1. 4H-SiC, O dopant on a C site adjacent to a Si monovacancy, hexagonal C site plus cubic (k) Si site, M(q = 0) = 2 μ_B, M(q = -1) = 1 μ_B: DD-r²SCAN (0/−1) CTL above the VBM 2.13 eV, (0/−1) CTL below the CBM 1.37 eV
2. am-InGaZnO4, O atom (bonded to 1 In, 2 Ga and 1 Zn at 1.88 to 2.29 Å), melt-quench model no. 7, without defects: HSE06 on r²SCAN geometries (remark: such values missed their lab check; a learned potential made the glass) electric quadrupole coupling constant C_Q of the O-17 nucleus -3.15 MHz
3. SnO2 (P42/mnm) with Se on 2.08% of the O sites (1.1×10²¹ cm⁻³), periodic array of neutral dopants, at the undoped r2SCAN lattice, site symmetry m, no spin-orbit coupling: TASK on r²SCAN geometries (remark: not checked against measurements; another form is close in energy, and other methods may prefer it) calculated mean energy of the second-lowest impurity band in the gap (above the valence band edge) 0.71 eV, calculated bottom of the second-lowest impurity band in the gap (above the valence band edge) 0.69 eV, calculated top of the second-lowest impurity band in the gap (above the valence band edge) 0.74 eV, filling of the second-lowest impurity band in the gap 100 %, share on Se of the second-lowest impurity band in the gap 45 %, share on Se's neighbors of the second-lowest impurity band in the gap 5 %
4. Ce-doped polar orthorhombic (Pca2_1) HfO2 with Ce on 6.25% of cation sites, the dopants filling adjacent cation planes normal to the polar phase's c axis in turn, uniform switching with interconversion of polar and spacer layers, Hf30Ce2O64 supercell, no external stress: LDA (remark: the same calculation in r2SCAN+rVV10 missed its lab check; another path to the same state is lower; real films switch at far lower fields) forward intrinsic coercive field (maximum-slope estimate from the switching path) 20.1 MV/cm, ideal coercive field from the steepest point of the switching energy profile, backward 20.4 MV/cm
5. amorphous Al2O3 with 7.2 OH per nm², reaction O-[C3H9Si]* + AlMe2(OiPr) → O-AlMe(OiPr)* + [C3H9Si]Me (AlMe2(OiPr) = isopropoxodimethylaluminium) at a full inhibitor layer of (dimethylamino)trimethylsilane (bound by SiMe3(NMe2) + H* → SiC3H9* + C2H7N; 2.7 per nm²), less one molecule per cell,, 1.11 nm² cell, gas at 10 Pa: transition-state theory on optB88-vdW//r²SCAN+rVV10 (remark: not checked against measurements; a higher saddle may lie on the way; one patch of a glass that a learned potential made; the slab has a lower form; with estimated vibrations) lg(r_net / s⁻¹) per site, competing pathways excluded, T = 150 °C -11.5, lg(r_net / s⁻¹) per site, competing pathways excluded, T = 250 °C -6.8, lg(r_net / s⁻¹) per site, competing pathways excluded, T = 350 °C -3.6
6. near-interface regular oxygen atom, a-Al2O3 on a-InGaZnO4, 1.6 Å into the amorphous InGaZnO4 from interface 2, total charge +1, reaction: O-H → H on another O, sought towards the channel's middle: r²SCAN + harmonic transition-state theory (remark: one path at one site in one model; an end point may not be fully relaxed; may include a change elsewhere in the stack; the products have a lower arrangement; only H's modes are counted; no tunnelling; not checked against measurements) reverse-rate isotope ratio, H over D, at T = 125 °C 3.6, reverse-rate isotope ratio, H over D, at T = 400 °C 2.4
7. zinc-blende Ge0.5Si0.5, Sn dopant on a Si site, ordered structure, neutral defects at 1 × 10²⁰ cm⁻³, 300 K, RTA: r²SCAN + T-matrix and Boltzmann transport (remark: this method missed its lab check; the real, disordered material conducts heat much less well) phonon frequency at 50% cumulative lattice thermal conductivity 1.6 THz, phonon mean free path Λ corresponding to a normalized cumulative thermal conductivity of 50% 490 nm
8. MgSiO3 in non-crystalline form, one H2 molecule, in the ring of 3 Mg, 3 Si and 6 O forming one cell's limiting constriction, whose centre lies 1.1 Å from the nearest atom of the undistorted network, shortest contact 1.69 Å for H···O: rev-vdW-DF2 on r²SCAN+rVV10 geometries (remark: not checked against measurements; a learned potential made the glass; bonds of the glass change) overall permeation barrier along the optimal minimum-energy path (MEP) through the glass, referenced to the isolated gas species 1.52 eV, migration energy E_m (deepest site to the peak of the lowest-barrier path across the glass) 1.42 eV
9. gaseous IrO2F2, name: difluorodioxoiridium: B2GP-PLYP-D3(BJ)//ωB97X-D3(BJ) (remark: not checked against measurements; the double hybrid and the other functionals disagree) VDE (anion) 6.53 eV
10. gaseous FeF2(CO)2⁺, sextet, cation of: dicarbonyldifluoroiron: ωB97X-D3(BJ) (remark: a ground state's spin is unsure) distance from the iron centre to a ligand fluorine atom 1.723 angstrom, distance from the iron centre to a ligand carbon atom 2.235 angstrom, C–Fe–C angle 110 degrees, C–Fe–F valence angle 105 degrees, F–Fe–F angle 126 degrees
11. bare Ru(0001) surface relative to amorphous SiO2 with 4.1 OH nm⁻², initial uptake of tricarbonyl(trimethylenemethane)ruthenium after the inhibitor 3-hexyne (100 Pa; a layer with a one-molecule gap in each cell wherever it stays), at 10 Pa precursor: transition-state theory on r²SCAN+rVV10 (no better than guessing on published processes) (remark: this method missed its lab check on sticking probabilities; first steps on ideal surfaces, not a film's selectivity; one patch of a glass that a learned potential made; the limits are for a further step that takes 1 s or no time; the reference surface relaxed to a lower form; the slab has a lower form; this approach missed its lab check on selectivity; uptake on Ru(0001) is rough) lower bound on the orders of magnitude by which uptake is faster on Ru(0001) than on SiO2 at 250 °C -3.7, lower bound on the orders of magnitude by which uptake is faster on Ru(0001) than on SiO2 at 350 °C -2.9, upper end of the range of log10(rate on Ru(0001) / rate on SiO2) for uptake at 250 °C -2.2, upper end of the range of log10(rate on Ru(0001) / rate on SiO2) for uptake at 350 °C 0.3
12. monoclinic HfO2(001) between Ti3AlC(001) electrodes, Hf atom (bonded to 6 O at 1.98 to 2.38 Å; 3.1 Å into the monoclinic HfO2(001) from the electrode's outer plane) in a stack: r2SCAN (remark: one small model of the interface; the stack's own moments are left out) q_Bader(Hf) in the ground state 2.68 e, number of electrons gained by the core-ionized atom in bands within ~1 eV of E_F 0.61
13. diamond cubic Si, substitutional Ge, with 1 × 10²⁰ cm⁻³ of charge-neutral defects: r²SCAN + T-matrix and Boltzmann transport (remark: this method missed its lab check) decrease in the lattice contribution to the thermal conductivity at 300 K 38 %, 300 K thermal resistivity rise due to defects 3.8 m K/kW
14. β-Si3N4(0001) functionalized with NH2 at 6.0/nm² and NH at 6.0/nm², band of the bend of NH bonded to two Si (one mode per cell) at the reacting site after the step N-MoF5* + N2H4 → N-MoF4(NHNH2)* + HF (earlier: MoF6 binds at N-H and loses F as HF; one surface proton had also moved), cell area 1.5 nm²: rev-vdW-DF2 (remark: such values missed their lab check in r2SCAN+rVV10; the product may have lower forms) harmonic frequency 1150 cm-1
15. coincidence interface of Cu(111) with Al-terminated wurtzite AlN(0001), commensurate 13:9 interface supercell, rotated 13.9°, AlN strained -2.2%/-2.2%: r2SCAN (remark: not checked against measurements; an idealized interface) work of cleaving inside the Cu, leaving its interfacial layer attached 2.78 J m⁻²
16. α-cristobalite SiO2(101) with 4.9 single silanols per nm², N atom (in C10H29N4Ta; bonded to C and Ta) of reacted Ta(NtBu)(NMe2)3 (turned into C10H29N4Ta (with H2 from the slab, on O)), coverage 0.61 per nm²: PBEsol ΔSCF on r²SCAN+rVV10 geometries (remark: not checked against measurements; other products may be lower) core-level N 1s binding-energy shift (relative to N bonded to C and Ta in gaseous Ta(NtBu)(NMe2)3) 1.08 eV